Simulation summary

At the LAK on r2SCAN geometries level, an O atom (bonded to 4 Zn; 2.81 Å from the defect) at an O vacancy (charge 0; the missing O was bonded to 1 In and 3 Zn; nearest metals Zn at 1.7 Å, In at 1.9 Å, Zn at 1.9 Å, Zn at 2.2 Å and Zn at 3.0 Å) in amorphous indium-zinc oxide (1:3 In:Zn) (remark: such values missed their lab check; a learned potential made the glass; it may ionize in a larger cell) shows a ¹⁷O quadrupolar coupling constant C_Q of 2.20 MHz. At the r2SCAN+rVV10 with spin–orbit coupling level, C on S's site in free-standing monolayer 2H-MoS2 (remark: such values missed their lab check) shows an E(0/-) - E_VBM of 1.25 eV, an E_CBM - E(0/-) of 0.48 eV and a vacuum-referenced (0/-1) charge transition level of -4.87 eV.